Calculated properties

Task: estimate the rev-vdW-DF2 result for the reaction H2* + Cl* → HCl* + H* on Mo/Si-terminated tetragonal MoSi2(110).
Answer: breaking H–H bond length in the transition state 1.67 Å, forming H-Cl bond distance at the TS 1.36 Å, magnitude of the imaginary frequency at the transition state in the rigid-slab approximation 25 cm^-1, transition-state net Bader charge of the adsorbate -0.43 e and ZPE correction to E_a,fwd -0.06 eV

Q: What does rev-vdW-DF2 give for the dissociation of adsorbed H2 into 2 H adatoms on Rh(111) at a Cp coverage of 2.5 nm⁻² (1.57 nm² cell)?
A: The breaking H–H bond length in the transition state is 1.05 Å, the magnitude of the imaginary frequency at the transition state in the rigid-slab approximation is 378 cm^-1 and the transition-state net Bader charge of the adsorbate is -0.04 e.